First-principles data

formula & space group & system & method & remark & result \\
\hline
monoclinic Fe4CoPdNi2 & Pm, monoclinic & neutral Ni vacancy (site 4 of 4), 48-atom supercell, elemental reference states & r2SCAN & - & formation energy E_f 1.34 eV \\
tetragonal Sc2HfIn & P4/mmm, tetragonal & - & PBEsol & without LO-TO splitting & highest optical phonon frequency at Γ 202 cm-1 \\
(10-10)-oriented hexagonal Sc3RhGa3Si2 surface & P-62m, hexagonal & d_slab = 5.7 Å & HSE06 & - & electronic density of states near the Fermi level (within about 0.2 eV) 0.429 states/eV per atom \\
ScCu2Al & Fm-3m & - & SOGGA & - & electronic density of states near the Fermi level (within about 0.2 eV) 0.387 states/eV per atom; mean Fermi speed 5.621 10⁵ m/s \\